{"compound": "α-cristobalite SiO2(101) with 4.9 single silanols per nm²", "system": "band of the torsion of OH bonded to Si (mixed with the rock of CH3 bonded to N; one mode per cell) at the reacting site after the step Hf-O-H* + Zr(NMe2)4 → Hf-O-Zr(NMe2)3* + HNMe2 (earlier: HfCl4 binds at O-H and loses Cl as HCl, then H2O replaces the grafted group's Cl with OH, releasing HCl (three times)), 1.6 nm² cell", "method": "r2SCAN+rVV10", "remark": "such values missed their lab check in r2SCAN+rVV10; the product may have lower forms", "harmonic normal-mode frequency [1/cm]": 1197}
{"compound": "the reaction Al(acac)(CH3)2* → Al(acac)(CH3)* + CH3* on Al/Cu-terminated θ-CuAl2(101)", "system": "acac: acetylacetonate", "method": "harmonic transition-state theory on r2SCAN+rVV10//rev-vdW-DF2", "remark": "the same calculation in rev-vdW-DF2 missed its lab check on barriers", "log10 of the rate constant of the forward reaction in s⁻¹ at 200 °C": 6.2, "log10 of the rate constant of the forward reaction in s⁻¹ at 300 °C": 7.3, "log10 of the rate constant of the forward reaction in s⁻¹ at 400 °C": 8.0, "log10 of the reverse rate constant in s⁻¹ at 300 °C, per site at unit coverages": 1.4, "log10 of the reaction probability per incident gas molecule at 300 °C": -1.5}
{"compound": "cyclo[C(CO)CHCHCHCH](ads) on Pt(111)", "method": "RPBE//rev-vdW-DF2", "remark": "the same calculation in rev-vdW-DF2 missed its lab check", "adsorbate binding energy (negative = attractive) [eV]": -1.40, "E_form (ref. H2O(g), CH4(g), H2(g)) [eV]": 8.37}
{"compound": "the aqueous equilibrium [Ce(H2O)9]⁴⁺ + NO3⁻ ⇌ [Ce(NO3)(H2O)8]³⁺ + H2O", "system": "ligand, in any protonation state: nitrate", "method": "ωB97M-V/SMD//B3LYP-D4 with no outer waters", "remark": "this method missed its lab check; the method's mean absolute error on like measurements is 9.3 log units", "log10 K_assoc at T = 25 °C": 2.6, "standard-state reaction Gibbs free energy (25 °C) [kJ/mol]": -14.6}
{"compound": "NiAl", "space_group": "Pm-3m", "system": "randomly placed Mg atoms on Al sites, 6.1 per 100 lattice sites, or 12% of the Al sites", "method": "PBEsol", "DOS at E_F [states/(eV atom)]": 0.44}
{"compound": "wurtzite gallium(III) nitride", "space_group": "P6_3mc, #186", "system": "Si_Ga–Mn_Ga, charge +1, spin 2, about Cs symmetry, nucleus: Ga with 4 N at 1.94 to 1.98 Å, 3.19 Å from the atom with the most spin", "method": "HSE06", "⁶⁹Ga nuclear quadrupole coupling eQV_zz/h [MHz]": 8.69, "asymmetry parameter of the electric-field-gradient (EFG) tensor": 0.23, "site spin magnetisation (Voronoi-cell integration) [electrons]": 0.004, "l = 0 projected spin population in the atom's PAW sphere [electrons]": 0.003, "p contribution to the site's PAW-sphere spin magnetisation [electrons]": 0.002}
{"compound": "bilayer of MoSiGeN4 (N-Ge-N-Mo-N-Si-N from the bottom) on MoSiGeN4 (N-Si-N-Mo-N-Ge-N from the bottom) sliding from AbBcBbA BcCaCcB to AbBcBbA CaAbAaC stacking", "system": "stacking notation starts at the bottom, capitals mark anions", "method": "r2SCAN+rVV10", "remark": "not checked against measurements", "shear domain-wall energy per unit length in the FK model [eV/nm]": 1.723, "formation energy of a tensile domain wall within the FK model [eV/nm]": 2.914, "tensile DW width (FK model) [nm]": 10.77}
{"compound": "N on O's site with added H near the interface of amorphous Al2O3 on β-Ga2O3(-201)", "system": "1.1 Å into β-Ga2O3 from interface 1", "method": "HISS", "remark": "one site in one model; shallow levels aren't counted; the passivant doesn't stay bonded at the defect; includes a wider rearrangement of the stack", "preferred charge state for Fermi level at VBM (β-Ga2O3) [e]": 2, "stable charge with the Fermi level at the CBM of β-Ga2O3 [e]": 0.00}
{"compound": "sapphire (aluminium oxide)", "system": "Cl_O–Cl_O, charge +1, spin 1/2, about C1 symmetry, nucleus: Cl with 3 Al at 2.13 to 2.31 Å, part of the defect, 2.79 Å from the atom with the most spin", "method": "PBEsol on HSE06 geometries", "remark": "this charge is never the stable one; the isotropic part lacks core polarization; in a test radical the isotropic part was over 25% off the all-electron value", "a_iso(³⁵Cl) [MHz]": 4.97, "b(³⁵Cl) (with A∥ = a + 2b) [MHz]": 0.16}
{"compound": "gas-phase dissociative ionization e⁻ + Cu(acac)(NMe3) → Cu(NMe3)⁺ + acac + 2 e⁻", "system": "acac: acetylacetonato", "method": "ωB97M-V//ωB97X-D3(BJ)", "remark": "not checked against measurements", "0 K thermochemical threshold energy [eV]": 9.56}
{"compound": "IGZO", "space_group": "P2/m, #10", "system": "W_In–Mg_Zn, Ga and Zn ordered in rows, charge +2, spin 1/2, on the In site with 6 O at a mean 2.19 Å, about C1 symmetry, nucleus: Mg with 5 O at 1.95 to 2.18 Å, part of the defect, 3.6 Å from the atom with the most spin", "method": "HSE06", "remark": "sensitive to the k-mesh", "e²qQ/h for ²⁵Mg [MHz]": 5.90, "asymmetry parameter of the electric-field-gradient (EFG) tensor": 0.31, "site spin magnetisation (Voronoi-cell integration) [electrons]": 0.000}
{"compound": "a-Ga-Zn-O (cation ratio Ga:Zn = 5:1)", "system": "O atom (neighbours Ga at 1.82 Å (which has 4 O), Ga at 1.95 Å (5 O), Ga at 1.96 Å (4 O); 3.38 Å from the defect) at an O vacancy holding one H (charge -1; as H on metal; the missing O was bonded to 2 Ga and 1 Zn; nearest metals Ga at 1.6 Å, Ga at 1.6 Å, Zn at 2.3 Å, Ga at 2.9 Å and Ga at 3.1 Å)", "method": "HSE06 ΔSCF on r2SCAN geometries", "remark": "not checked against measurements; a learned potential made the glass; metals trap two of the electrons; without the cell's charged background, about 0.2 eV higher per unit of positive charge", "O 1s chemical shift in binding energy, referenced to the average of all O sites in the defect-free film [eV]": -0.10}